Simulation summary

P4mm PbZr0.5Ti0.5O3(001) ferroelectric capacitor with SrO-terminated SrRuO3(001) top and bottom electrodes in short circuit, 17 cation planes thick, ending in (Zr,Ti)O2, ordered alloy, cubic perovskite SrRuO3 strained to fit the film, abrupt single-domain model, at the interface that the polarization points away from | r2SCAN+rVV10 (remark: not checked against measurements) | areal density of contacts from the film's O to the electrode's Sr 25.2 per nm² | shortest length of contacts from the film's O to the electrode's Sr 2.60 Å | mean length of contacts from the film's O to the electrode's Sr 2.60 Å | areal density of contacts from the film's Zr to the electrode's Sr 12.6 per nm² | shortest length of contacts from the film's Zr to the electrode's Sr 3.43 Å | mean length of contacts from the film's Zr to the electrode's Sr 3.43 Å
P4mm PbZr0.5Ti0.5O3(001) ferroelectric capacitor with SrO-terminated SrNbO3(001) top and bottom electrodes in short circuit, 17 cation planes thick, ending in (Zr,Ti)O2, ordered alloy, cubic perovskite SrNbO3 strained to fit the film, abrupt single-domain model, at the interface that the polarization points toward | r2SCAN+rVV10 (remark: not checked against measurements) | areal density of contacts from the film's O to the electrode's Sr 25.2 per nm² | shortest length of contacts from the film's O to the electrode's Sr 2.85 Å | mean length of contacts from the film's O to the electrode's Sr 2.85 Å | areal density of contacts from the film's Ti to the electrode's Sr 12.6 per nm² | shortest length of contacts from the film's Ti to the electrode's Sr 3.43 Å | mean length of contacts from the film's Ti to the electrode's Sr 3.43 Å